Calculated properties

We ran HSE06 on Zr on Er's site in CsErCdTe3 (space group Cmcm) (remark: 4f levels left out) and found that its ε(1+/0) − E_v is 1.13 eV, its E_c − ε(1+/0) is 1.07 eV, its ε(0/1-) − E_v is 2.01 eV and its E_c − ε(0/1-) is 0.18 eV.
We ran r2SCAN with HSE06 band edges on the oxygen self-interstitial in zircon-type HoAsO4 (remark: 4f levels left out) and found that its ε(2+/1+) − E_v is 0.34 eV, its E_c − ε(2+/1+) is 5.74 eV, its ε(1+/0) − E_v is 1.39 eV, its E_c − ε(1+/0) is 4.68 eV, its ε(0/1-) − E_v is 3.10 eV and its E_c − ε(0/1-) is 2.97 eV.
When a nitrogen vacancy defect in wurtzite-derived Mg2PN3 (Wyckoff site 8b, x = 0.14, y = 0.2, z = 0.55) is calculated with DD-RSH-CAM (remark: further charges may be stable), the ε(3+/2+) − E_v is 0.58 eV, the E_c − ε(3+/2+) is 5.44 eV, the ε(2+/1+) − E_v is 0.86 eV, the E_c − ε(2+/1+) is 5.15 eV, the ε(1+/0) − E_v is 3.95 eV and the E_c − ε(1+/0) is 2.07 eV.
We ran r2SCAN with HSE06 band edges on a promethium dopant on a zinc site in Zn4P6ON12 (space group I-43m) (remark: further charges may be stable; 4f levels left out) and found that its ε(1+/0) − E_v is 3.89 eV and its E_c − ε(1+/0) is 0.74 eV.
When an arsenic dopant on a silicon site in SrSi7P10 (space group P1) (1a (0.42, 0.3, 0.74)) is calculated with r2SCAN with HSE06 band edges, the ε(1+/0) − E_v is 1.16 eV and the E_c − ε(1+/0) is 0.20 eV.
We ran PBE0 on sodium in an interstitial position next to a hafnium dopant on a silicon site in alpha-quartz SiO2 (space group P3221) (remark: the host may rearrange around Hf_Si–Na_i(-1)) and found that its ε(1+/1-) − E_v is 6.71 eV.
When a carbon dopant on an oxygen site in Sr3P6O6N8 (space group P-3) is calculated with r2SCAN with HSE06 band edges, the ε(4+/3+) − E_v is 0.15 eV, the E_c − ε(4+/3+) is 5.86 eV, the ε(3+/2+) − E_v is 0.48 eV, the E_c − ε(3+/2+) is 5.53 eV, the ε(2+/1+) − E_v is 0.88 eV and the E_c − ε(2+/1+) is 5.13 eV.
We ran HSE06 on Ta on Zr's site in monoclinic ZrO2 (space group P21/c) (remark: further charges may be stable) and found that its ε(1+/0) − E_v is 4.53 eV and its E_c − ε(1+/0) is 0.68 eV.
When a phosphorus vacancy defect in CdAsP (space group I212121) is calculated with r2SCAN with HSE06 band edges (remark: further charges may be stable), the ε(1+/1-) − E_v is 1.07 eV and the E_c − ε(1+/1-) is 0.08 eV.
When a fluorine dopant on a selenium site in RuMo2Se4 (space group P-1) (Wyckoff position 2i (0.28, 0.79, 0.78)) is calculated with r2SCAN with HSE06 band edges, the ε(1+/0) − E_v is 0.65 eV and the E_c − ε(1+/0) is 0.26 eV.
When a lithium dopant on a calcium site in Ca2LaNbO6 (space group Pc) (2a (0.23, 0.25, 0.75)) is calculated with HSE06, the ε(3+/2+) − E_v is 0.72 eV, the E_c − ε(3+/2+) is 4.38 eV, the ε(2+/1+) − E_v is 1.01 eV, the E_c − ε(2+/1+) is 4.09 eV, the ε(1+/1-) − E_v is 1.20 eV and the E_c − ε(1+/1-) is 3.90 eV.
When a nitrogen dopant on an oxygen site in LiTaO3 (space group Pnma) (Wyckoff 8d, x = 0.2, y = 0.6, z = 0.71) is calculated with r2SCAN with HSE06 band edges, the ε(3+/2+) − E_v is 1.60 eV, the E_c − ε(3+/2+) is 2.64 eV, the ε(0/1-) − E_v is 1.81 eV and the E_c − ε(0/1-) is 2.43 eV.
We ran DD-RSH-CAM on a magnesium antisite on the aluminum site in Mg2Al2S5 (space group P-3m1) (remark: further charges may be stable) and found that its ε(1+/0) − E_v is 0.40 eV, its E_c − ε(1+/0) is 3.27 eV, its ε(0/1-) − E_v is 0.76 eV and its E_c − ε(0/1-) is 2.90 eV.
We ran DD-RSH-CAM on a nitrogen vacancy defect in GaAl2N3 (space group Cc) (4a (0.37, 0.41, 0.12)) and found that its ε(0/1-) − E_v is 4.64 eV and its E_c − ε(0/1-) is 0.70 eV.
When fluorine in an interstitial position next to a scandium dopant on a hafnium site in baddeleyite-type HfO2 is calculated with PBE0 (remark: Sc_Hf–F_i(0) can rearrange into a lower defect; the host may rearrange around Sc_Hf–F_i(0); the host may rearrange around Sc_Hf–F_i(-1); Sc_Hf–F_i can rearrange into a lower defect), the ε(0/1-) − E_v is 1.64 eV.
We ran r2SCAN with HSE06 band edges on a lanthanum dopant on a calcium site in okayamalite (Ca2SiB2O7) and found that its ε(1+/1-) − E_v is 6.18 eV, its E_c − ε(1+/1-) is 1.54 eV, its ε(1-/3-) − E_v is 6.84 eV and its E_c − ε(1-/3-) is 0.88 eV.
When a samarium dopant on a barium site in B1 BaTe is calculated with r2SCAN+rVV10 with HSE06 band edges (remark: 4f levels left out), the ε(1+/0) − E_v is 2.26 eV and the E_c − ε(1+/0) is 0.04 eV.
When an oxygen vacancy defect in Ba2Ga6O11 (space group Pnnm) (site multiplicity 8, Wyckoff letter h, frac. coords 0.18 0.55 0.16) is calculated with HSE06 (remark: further charges may be stable), the ε(2+/0) − E_v is 2.86 eV and the E_c − ε(2+/0) is 1.68 eV.
We ran HSE06 on a nitrogen dopant on an oxygen site in diopside (CaMgSi2O6) (8f site, fractional coordinates 0.15, 0.02, 0.0) and found that its ε(0/1-) − E_v is 2.10 eV and its E_c − ε(0/1-) is 4.91 eV.
When Si on Zn's site in Zn2SiO4 (space group I-42d) is calculated with HSE06 (remark: further charges may be stable), the ε(2+/1+) − E_v is 4.50 eV, the E_c − ε(2+/1+) is 0.24 eV, the ε(1+/0) − E_v is 4.67 eV and the E_c − ε(1+/0) is 0.06 eV.
We ran r2SCAN with HSE06 band edges on a chlorine dopant on an oxygen site in ZnSb2O6 (space group P42/mnm) (Wyck. 4f, x/a = 0.31, y/b = 0.31, z/c = 0) and found that its ε(1+/0) − E_v is 2.74 eV and its E_c − ε(1+/0) is 0.02 eV.
We ran HSE06 on Pb on Bi's site in Bi4Ti3O12 (space group Pc) (site 2a at 0.45 0.25 0.74) and found that its ε(1+/1-) − E_v is 1.06 eV and its E_c − ε(1+/1-) is 2.77 eV.
We ran HSE06 on a tungsten antisite on the calcium site in Sr2CaWO6 (space group I4/m) (remark: The perfect crystal gains by a distortion that a defect or a carrier set off in another calculation, so it is probably unstable at 0 K, and these numbers are for the undistorted form) and found that its ε(5+/4+) − E_v is 0.85 eV and its E_c − ε(5+/4+) is 3.68 eV.
We ran HSE06 on a nitrogen vacancy defect in CdGeN2 (space group Pna21) (4a (0.11, 0.16, 0.42)) and found that its ε(3+/1+) − E_v is 0.65 eV, its E_c − ε(3+/1+) is 1.62 eV, its ε(1+/0) − E_v is 2.25 eV and its E_c − ε(1+/0) is 0.02 eV.
We ran r2SCAN+rVV10 with HSE06 band edges on Sc on Mg's site in Rb2Mg5As4 (space group Cmcm) (site 8f at 0 0.36 0.61) (remark: further charges may be stable) and found that its ε(1+/0) − E_v is 1.73 eV and its E_c − ε(1+/0) is 0.38 eV.
When N on O's site in C15H10CdO6 (space group P2/c) (site 4g at 0.07 0.16 0.97) is calculated with HSE06, the ε(0/1-) − E_v is 1.78 eV and the E_c − ε(0/1-) is 1.53 eV.
We ran r2SCAN with HSE06 band edges on interstitial Sb in Sb2O3 (space group Pccn) and found that its ε(3+/1+) − E_v is 1.95 eV, its E_c − ε(3+/1+) is 1.25 eV, its ε(1+/3-) − E_v is 2.09 eV and its E_c − ε(1+/3-) is 1.10 eV.
When S vacancy in r-BS (space group R-3m) is calculated with HSE06, the ε(1+/0) − E_v is 0.40 eV, the E_c − ε(1+/0) is 2.56 eV, the ε(0/2-) − E_v is 1.27 eV and the E_c − ε(0/2-) is 1.68 eV.
We ran r2SCAN with HSE06 band edges on a nitrogen dopant on an oxygen site in double perovskite La2MgTiO6 (reduced coordinates (0.26, 0.71, 0.04), position 4e) (remark: further charges may be stable) and found that its ε(3+/2+) − E_v is 1.25 eV, its E_c − ε(3+/2+) is 3.69 eV, its ε(2+/0) − E_v is 1.45 eV, its E_c − ε(2+/0) is 3.49 eV, its ε(0/1-) − E_v is 1.80 eV and its E_c − ε(0/1-) is 3.14 eV.
When a rhenium dopant on a tungsten site in ZnWN2 (space group P63/mmc) is calculated with HSE06 (remark: further charges may be stable), the ε(1+/0) − E_v is 0.96 eV and the E_c − ε(1+/0) is 0.00 eV.
We ran HSE06 on a nitrogen antisite on the aluminum site in GaAlN2 (space group P3m1) and found that its ε(2+/1+) − E_v is 0.65 eV, its E_c − ε(2+/1+) is 3.57 eV, its ε(1+/0) − E_v is 1.86 eV and its E_c − ε(1+/0) is 2.36 eV.
We ran HSE06 on the selenium self-interstitial in defect chalcopyrite ZnAl2Se4 (remark: further charges may be stable) and found that its ε(2+/0) − E_v is 0.88 eV, its E_c − ε(2+/0) is 2.42 eV, its ε(0/2-) − E_v is 2.91 eV and its E_c − ε(0/2-) is 0.39 eV.